Relaxed structures from a DFT study of Hf on Si's site at the perfect 60° dislocation in Si (Fd-3m)

They can include metastable forms and reference structures, such as a clean host or a free molecule. Learned potentials proposed many of the starting structures, and made any amorphous part.

The defect in the dipole's cell (HfSi575), relaxed in r2SCAN:
576
Lattice="18.2425 -18.9558 -1.0481 21.6862 18.9558 0.6063 0 0 15.3992" pbc="T T T"
Si 23.819 -0.402 -0.197
Si 25.957 0.449 -0.217
Si 17.62 -2.762 -0.064
Si 19.828 -16.2 0.012
Si 22.112 -15.402 0.024
Si 20.043 -6.724 0.049
Si 22.253 -5.927 0.047
Si 15.472 -3.599 0.005
Si 22.09 -3.562 -0.04
Si 24.295 -2.743 -0.027
Si 15.485 -15.431 0.069
Si 15.636 -13.081 0.136
Si 22.274 -13.034 0.072
Si 17.842 -12.251 0.09
Si 24.548 -12.272 0.112
Si 17.887 -9.892 0.107
Si 24.592 -9.877 0.108
Si 20.097 -9.087 0.082
Si 13.497 -6.834 0.144
Si 26.842 -6.652 0.119
Si 15.638 -5.951 0.086
Si 29.111 -3.315 0.112
Si 11.296 -3.182 0.14
Si 13.539 -9.151 0.175
Si 26.849 -9.078 0.168
Si 29.1 -5.77 0.19
Si 11.339 -9.881 0.343
Si 10.891 -0.934 0.329
Si 31.562 -2.634 0.357
Si 32.241 -0.32 0.449
Si 9.127 -6.144 0.482
Si 38.811 -0.422 0.521
Si 34.515 0.402 0.522
Si 6.912 -6.785 0.604
Si 9.143 -3.859 0.586
Si 34.952 2.737 0.732
Si 4.994 -2.747 0.757
Si 30.794 3.846 0.897
Si 33.024 6.77 0.881
Si 5.438 -0.412 0.97
Si 7.711 0.308 1.039
Si 1.157 0.413 0.979
Si 30.809 6.131 1.002
Si 29.051 0.909 1.132
Si 8.401 2.616 1.134
Si 28.596 9.866 1.141
Si 28.64 3.157 1.328
Si 10.841 3.285 1.342
Si 10.841 5.737 1.299
Si 26.437 6.816 1.333
Si 13.097 9.034 1.335
Si 26.397 9.134 1.307
Si 17.674 5.912 1.433
Si 24.294 5.939 1.391
Si 13.098 6.616 1.37
Si 19.885 6.71 1.43
Si 19.836 9.073 1.404
Si 15.347 9.856 1.383
Si 22.046 9.882 1.376
Si 22.098 12.24 1.398
Si 15.399 12.252 1.384
Si 17.675 13.019 1.423
Si 24.304 13.068 1.351
Si 24.463 15.419 1.422
Si 15.619 2.723 1.493
Si 22.306 2.748 1.534
Si 17.825 3.547 1.511
Si 24.455 3.585 1.465
Si 17.878 15.385 1.494
Si 20.15 16.189 1.492
Si 13.97 -0.459 1.671
Si 20.535 -0.413 1.719
Si 27.185 -0.296 1.728
Si 16.108 0.387 1.658
Si 22.713 0.405 1.721
Si 18.76 -15.399 1.948
Si 18.748 -3.57 1.876
Si 25.543 -3.499 1.925
Si 14.368 -2.809 1.922
Si 20.93 -2.761 1.863
Si 16.524 -16.236 1.972
Si 18.929 -13.039 2.003
Si 21.168 -12.238 1.997
Si 21.218 -9.871 2.006
Si 16.792 -9.099 2.037
Si 23.456 -9.081 2.022
Si 16.734 -6.746 2.011
Si 23.418 -6.701 1.982
Si 18.917 -5.93 1.966
Si 25.653 -5.884 2.019
Si 12.359 -3.91 2.044
Si 27.791 -2.612 1.978
Si 14.575 -12.263 2.069
Si 14.609 -9.926 2.096
Si 27.974 -9.922 2.113
Si 30.23 -6.622 2.145
Si 12.433 -6.192 2.122
Si 10.235 -9.164 2.306
Si 32.521 -5.879 2.253
Si 32.647 -3.492 2.297
Si 31.17 0.71 2.266
Si 10.228 -6.864 2.367
Si 34.999 -2.76 2.358
Si 35.508 -0.428 2.443
Si 8.127 -2.953 2.547
Si 37.778 0.382 2.46
Si 5.866 -5.964 2.553
Si 5.942 -3.638 2.649
Si 33.955 3.614 2.673
Si 10.846 -0.901 2.774
Si 31.75 2.936 2.762
Si 34.055 5.944 2.777
Si 2.199 -0.398 2.904
Si 4.485 0.405 2.94
Si 8.57 -0.671 2.959
Si 4.957 2.742 2.996
Si 29.715 6.829 2.977
Si 29.696 9.131 3.037
Si 7.302 3.464 3.061
Si 7.42 5.855 3.094
Si 27.55 6.046 3.238
Si 9.709 6.597 3.199
Si 11.964 9.898 3.228
Si 25.309 9.935 3.226
Si 12.148 2.622 3.322
Si 14.288 5.868 3.314
Si 16.52 6.69 3.348
Si 23.185 6.736 3.31
Si 16.484 9.07 3.317
Si 23.135 9.088 3.292
Si 18.723 9.858 3.331
Si 18.778 12.226 3.345
Si 25.346 12.26 3.261
Si 21.018 13.029 3.337
Si 25.557 2.798 3.404
Si 14.396 3.487 3.386
Si 21.168 3.559 3.437
Si 27.646 3.719 3.361
Si 21.004 5.918 3.359
Si 21.209 15.388 3.405
Si 23.448 16.22 3.38
Si 12.688 0.303 3.501
Si 18.986 2.749 3.455
Si 17.214 -0.425 3.622
Si 19.375 0.402 3.611
Si 23.923 -0.389 3.669
Si 26.093 0.486 3.66
Si 15.477 -3.605 3.846
Si 22.105 -3.554 3.805
Si 17.62 -2.769 3.786
Si 24.324 -2.738 3.821
Si 19.825 -16.197 3.862
Si 15.467 -15.432 3.904
Si 22.107 -15.395 3.872
Si 22.272 -13.029 3.92
Si 17.84 -12.252 3.936
Si 20.099 -9.086 3.929
Si 20.047 -6.721 3.894
Si 15.635 -5.959 3.94
Si 22.26 -5.922 3.893
Si 11.22 -3.001 3.855
Si 15.63 -13.078 3.974
Si 24.545 -12.266 3.959
Si 17.887 -9.892 3.954
Si 24.592 -9.874 3.956
Si 26.848 -9.075 4.017
Si 13.509 -6.875 4.049
Si 26.837 -6.649 3.97
Si 29.089 -5.761 4.041
Si 29.079 -3.31 3.98
Si 13.541 -9.185 4.054
Si 11.335 -9.906 4.198
Si 31.507 -2.638 4.204
Si 32.061 -0.302 4.21
Si 9.136 -6.098 4.32
Si 34.407 0.409 4.33
Si 6.923 -6.756 4.446
Si 9.136 -3.8 4.412
Si 38.811 -0.43 4.371
Si 5.026 -2.748 4.624
Si 34.924 2.735 4.564
Si 33.013 6.742 4.738
Si 1.139 0.418 4.821
Si 30.802 3.784 4.77
Si 5.544 -0.423 4.86
Si 30.8 6.083 4.863
Si 7.885 0.288 4.976
Si 8.436 2.625 4.994
Si 28.599 9.892 4.985
Si 26.425 6.857 5.127
Si 26.395 9.167 5.127
Si 10.858 3.297 5.2
Si 10.848 5.747 5.152
Si 24.289 5.957 5.227
Si 13.098 6.635 5.215
Si 13.088 9.062 5.174
Si 15.344 9.862 5.232
Si 22.049 9.878 5.228
Si 15.391 12.256 5.235
Si 24.312 13.062 5.213
Si 15.611 2.719 5.341
Si 28.715 2.984 5.318
Si 24.432 3.609 5.301
Si 17.673 5.908 5.285
Si 19.885 6.706 5.283
Si 19.838 9.07 5.255
Si 22.102 12.237 5.251
Si 17.666 13.017 5.271
Si 17.838 15.383 5.325
Si 24.487 15.416 5.286
Si 20.123 16.186 5.331
Si 22.292 2.757 5.373
Si 17.823 3.54 5.362
Si 13.84 -0.505 5.494
Si 20.535 -0.412 5.543
Si 16.007 0.372 5.493
Si 22.697 0.412 5.529
Si 18.741 -3.575 5.72
Si 20.916 -2.761 5.696
Si 27.241 -0.309 5.665
Si 16.507 -16.232 5.814
Si 18.751 -15.402 5.796
Si 21.164 -12.242 5.848
Si 23.411 -6.706 5.834
Si 18.923 -5.932 5.814
Si 12.289 -3.741 5.808
Si 25.527 -3.507 5.789
Si 14.373 -2.813 5.761
Si 18.924 -13.042 5.853
Si 14.592 -12.277 5.924
Si 21.214 -9.873 5.856
Si 16.797 -9.098 5.886
Si 23.453 -9.086 5.872
Si 16.741 -6.744 5.86
Si 12.385 -6.065 5.938
Si 25.646 -5.89 5.873
Si 27.777 -2.634 5.858
Si 14.626 -9.952 5.955
Si 27.974 -9.916 5.963
Si 30.224 -6.605 6.002
Si 10.239 -9.145 6.146
Si 32.515 -5.867 6.104
Si 32.633 -3.475 6.147
Si 10.22 -6.843 6.206
Si 34.988 -2.754 6.202
Si 31.37 0.655 6.227
Si 35.464 -0.417 6.254
Si 37.754 0.386 6.29
Si 5.884 -5.959 6.409
Si 8.19 -2.952 6.421
Si 29.091 0.884 6.4
Si 5.988 -3.63 6.515
Si 34 3.623 6.537
Si 31.812 2.938 6.636
Si 34.072 5.949 6.632
Si 2.179 -0.394 6.728
Si 4.446 0.417 6.747
Si 4.956 2.748 6.836
Si 29.707 6.851 6.814
Si 8.772 -0.728 6.916
Si 7.302 3.479 6.9
Si 7.419 5.866 6.938
Si 29.7 9.15 6.877
Si 9.708 6.605 7.047
Si 27.571 3.894 7.126
Si 27.502 6.176 7.056
Si 23.142 9.086 7.145
Si 11.961 9.909 7.079
Si 25.327 9.909 7.086
Si 25.365 12.246 7.117
Si 12.152 2.59 7.179
Si 25.535 2.838 7.225
Si 14.393 3.478 7.235
Si 14.285 5.862 7.157
Si 21.013 5.916 7.211
Si 16.516 6.687 7.197
Si 23.196 6.734 7.165
Si 16.48 9.068 7.164
Si 18.719 9.856 7.178
Si 18.772 12.224 7.191
Si 21.012 13.026 7.183
Si 21.196 15.385 7.238
Si 23.43 16.224 7.214
Si 18.991 2.748 7.306
Si 21.175 3.557 7.292
Si 17.215 -0.421 7.44
Si 12.752 0.277 7.423
Si 19.389 0.401 7.444
Si 25.911 0.506 7.442
Si 23.796 -0.394 7.494
Si 22.057 -3.563 7.639
Si 17.619 -2.763 7.632
Si 24.247 -2.741 7.643
Si 19.827 -16.2 7.708
Si 22.112 -15.403 7.721
Si 20.039 -6.727 7.746
Si 22.247 -5.928 7.742
Si 15.472 -3.599 7.703
Si 15.483 -15.432 7.768
Si 15.635 -13.082 7.835
Si 22.274 -13.035 7.77
Si 17.84 -12.252 7.788
Si 24.547 -12.272 7.811
Si 17.885 -9.893 7.805
Si 24.59 -9.877 7.808
Si 20.095 -9.089 7.779
Si 13.498 -6.834 7.844
Si 26.834 -6.651 7.823
Si 15.638 -5.951 7.785
Si 11.299 -3.181 7.841
Si 13.539 -9.151 7.874
Si 26.847 -9.078 7.869
Si 29.085 -5.76 7.913
Si 29.069 -3.295 7.874
Si 11.34 -9.88 8.042
Si 10.893 -0.933 8.03
Si 31.542 -2.625 8.09
Si 9.128 -6.144 8.182
Si 38.81 -0.424 8.209
Si 32.231 -0.314 8.154
Si 34.51 0.401 8.223
Si 6.913 -6.784 8.305
Si 9.145 -3.858 8.288
Si 34.949 2.736 8.431
Si 4.995 -2.748 8.456
Si 30.793 3.849 8.592
Si 33.024 6.771 8.579
Si 5.439 -0.412 8.668
Si 7.713 0.308 8.737
Si 1.157 0.413 8.671
Si 30.809 6.133 8.7
Si 29.04 0.916 8.846
Si 8.402 2.617 8.832
Si 28.596 9.866 8.841
Si 28.639 3.165 9.031
Si 10.842 3.285 9.04
Si 10.841 5.738 8.995
Si 26.437 6.818 9.034
Si 13.093 9.043 9.011
Si 26.398 9.136 9.008
Si 24.305 13.067 9.049
Si 17.676 5.911 9.132
Si 24.291 5.945 9.092
Si 13.097 6.622 9.057
Si 19.887 6.709 9.129
Si 19.837 9.072 9.102
Si 15.343 9.863 9.08
Si 22.048 9.879 9.076
Si 22.098 12.237 9.096
Si 15.388 12.261 9.086
Si 17.667 13.02 9.118
Si 24.464 15.418 9.119
Si 15.621 2.722 9.192
Si 22.301 2.753 9.234
Si 17.827 3.546 9.211
Si 24.447 3.595 9.165
Si 17.857 15.388 9.16
Si 20.138 16.189 9.173
Si 13.973 -0.459 9.371
Si 20.527 -0.411 9.417
Si 27.094 -0.188 9.376
Si 16.111 0.386 9.358
Si 22.701 0.411 9.419
Si 18.763 -15.399 9.645
Si 18.743 -3.57 9.575
Si 25.432 -3.505 9.59
Si 14.373 -2.809 9.623
Si 20.923 -2.76 9.558
Si 27.557 -2.47 9.593
Si 16.53 -16.235 9.668
Si 18.929 -13.039 9.701
Si 21.166 -12.241 9.696
Si 21.213 -9.874 9.704
Si 16.793 -9.099 9.736
Si 23.449 -9.087 9.721
Si 16.734 -6.746 9.71
Si 23.406 -6.706 9.681
Si 18.917 -5.93 9.665
Si 25.637 -5.889 9.717
Si 12.362 -3.91 9.745
Si 14.575 -12.262 9.768
Si 14.609 -9.926 9.795
Si 27.972 -9.931 9.811
Si 30.232 -6.659 9.848
Si 12.434 -6.192 9.822
Si 10.236 -9.164 10.006
Si 32.52 -5.875 9.965
Si 32.69 -3.48 10.012
Si 35.032 -2.761 10.045
Si 31.174 0.714 9.979
Si 10.229 -6.864 10.067
Si 35.528 -0.424 10.136
Si 8.127 -2.952 10.247
Si 37.791 0.382 10.152
Si 5.866 -5.964 10.253
Si 5.941 -3.638 10.349
Si 33.956 3.616 10.374
Si 10.847 -0.9 10.475
Si 31.747 2.944 10.461
Si 34.054 5.946 10.475
Si 2.196 -0.399 10.599
Si 4.483 0.404 10.637
Si 8.57 -0.671 10.658
Si 4.954 2.74 10.694
Si 29.714 6.829 10.676
Si 29.697 9.131 10.737
Si 7.3 3.461 10.759
Si 7.418 5.851 10.792
Si 27.549 6.048 10.94
Si 9.708 6.591 10.897
Si 11.972 9.872 10.916
Si 25.309 9.935 10.926
Si 12.149 2.622 11.021
Si 14.287 5.871 11.006
Si 16.52 6.69 11.045
Si 23.187 6.733 11.016
Si 16.484 9.07 11.012
Si 23.135 9.086 10.995
Si 18.722 9.859 11.027
Si 18.777 12.227 11.039
Si 25.346 12.261 10.961
Si 21.018 13.029 11.033
Si 25.546 2.813 11.109
Si 14.396 3.489 11.082
Si 21.169 3.56 11.142
Si 27.642 3.722 11.063
Si 21.004 5.919 11.061
Si 21.201 15.389 11.091
Si 23.442 16.219 11.072
Si 12.689 0.303 11.2
Si 18.988 2.748 11.157
Si 17.216 -0.425 11.326
Si 19.378 0.401 11.316
Hf 29.227 -3.339 11.445
Si 23.907 -0.383 11.368
Si 26.067 0.506 11.369
Si 15.482 -3.604 11.549
Si 22.085 -3.553 11.508
Si 17.627 -2.768 11.491
Si 24.291 -2.734 11.523
Si 19.823 -16.2 11.561
Si 15.489 -15.415 11.603
Si 22.103 -15.402 11.571
Si 22.263 -13.04 11.62
Si 17.846 -12.246 11.636
Si 20.1 -9.084 11.629
Si 20.045 -6.72 11.594
Si 15.637 -5.958 11.64
Si 22.256 -5.921 11.594
Si 11.22 -3.001 11.555
Si 15.639 -13.066 11.673
Si 24.534 -12.286 11.658
Si 17.889 -9.888 11.654
Si 24.571 -9.902 11.655
Si 26.819 -9.119 11.715
Si 13.51 -6.875 11.749
Si 26.792 -6.713 11.669
Si 13.542 -9.185 11.754
Si 29.059 -5.955 11.786
Si 11.336 -9.906 11.898
Si 32.175 -0.223 11.918
Si 9.136 -6.098 12.019
Si 31.736 -2.528 11.982
Si 34.479 0.457 12.033
Si 6.923 -6.757 12.146
Si 9.136 -3.8 12.112
Si 38.816 -0.43 12.069
Si 5.02 -2.748 12.322
Si 34.954 2.768 12.266
Si 33.014 6.742 12.438
Si 1.141 0.416 12.519
Si 30.799 3.786 12.472
Si 5.539 -0.424 12.559
Si 30.799 6.084 12.563
Si 7.882 0.287 12.675
Si 8.434 2.623 12.693
Si 28.599 9.891 12.685
Si 26.424 6.857 12.829
Si 26.394 9.168 12.828
Si 10.856 3.294 12.899
Si 10.847 5.743 12.851
Si 24.292 5.951 12.937
Si 13.099 6.627 12.912
Si 13.094 9.048 12.872
Si 15.347 9.855 12.93
Si 22.048 9.879 12.928
Si 15.402 12.248 12.934
Si 22.1 12.239 12.95
Si 24.31 13.063 12.911
Si 15.61 2.722 13.041
Si 28.714 2.977 13.015
Si 24.439 3.598 13.023
Si 17.672 5.908 12.984
Si 19.885 6.707 12.983
Si 19.836 9.072 12.954
Si 17.674 13.015 12.969
Si 17.856 15.38 13.023
Si 24.479 15.418 12.983
Si 20.134 16.185 13.027
Si 22.295 2.757 13.079
Si 17.824 3.54 13.062
Si 13.841 -0.504 13.195
Si 16.007 0.374 13.194
Si 22.703 0.413 13.24
Si 20.542 -0.412 13.251
Si 18.75 -3.573 13.43
Si 20.928 -2.76 13.414
Si 27.241 -0.32 13.351
Si 16.515 -16.23 13.516
Si 18.756 -15.402 13.497
Si 21.164 -12.243 13.549
Si 23.407 -6.709 13.535
Si 18.925 -5.931 13.516
Si 12.29 -3.741 13.508
Si 25.508 -3.513 13.48
Si 14.375 -2.813 13.462
Si 27.744 -2.648 13.53
Si 18.925 -13.042 13.554
Si 14.595 -12.274 13.625
Si 21.212 -9.875 13.557
Si 16.799 -9.096 13.587
Si 23.45 -9.091 13.572
Si 16.743 -6.742 13.561
Si 12.385 -6.066 13.638
Si 25.641 -5.898 13.573
Si 14.628 -9.949 13.656
Si 27.974 -9.927 13.664
Si 30.255 -6.677 13.725
Si 10.238 -9.147 13.846
Si 32.535 -5.874 13.8
Si 10.22 -6.844 13.906
Si 32.746 -3.482 13.881
Si 35.057 -2.759 13.927
Si 31.389 0.667 13.928
Si 35.491 -0.412 13.961
Si 37.771 0.388 13.995
Si 5.882 -5.959 14.108
Si 8.187 -2.952 14.12
Si 29.1 0.87 14.08
Si 5.984 -3.629 14.213
Si 34.005 3.629 14.239
Si 31.815 2.947 14.339
Si 34.074 5.953 14.333
Si 2.176 -0.394 14.431
Si 4.444 0.415 14.448
Si 4.954 2.746 14.537
Si 29.706 6.848 14.515
Si 8.769 -0.728 14.616
Si 7.3 3.476 14.601
Si 7.417 5.861 14.639
Si 29.7 9.148 14.577
Si 9.707 6.598 14.748
Si 27.572 3.888 14.825
Si 27.502 6.171 14.755
Si 23.141 9.087 14.846
Si 11.979 9.864 14.796
Si 25.326 9.911 14.786
Si 25.363 12.247 14.816
Si 12.15 2.591 14.88
Si 25.554 2.799 14.943
Si 14.391 3.479 14.936
Si 14.283 5.863 14.861
Si 21.012 5.917 14.912
Si 16.516 6.685 14.896
Si 23.196 6.735 14.867
Si 16.482 9.065 14.864
Si 18.719 9.857 14.879
Si 18.775 12.224 14.892
Si 21.013 13.028 14.884
Si 21.193 15.387 14.943
Si 23.428 16.224 14.916
Si 18.992 2.748 15.008
Si 21.176 3.556 14.995
Si 17.216 -0.42 15.142
Si 12.75 0.277 15.123
Si 19.391 0.401 15.148
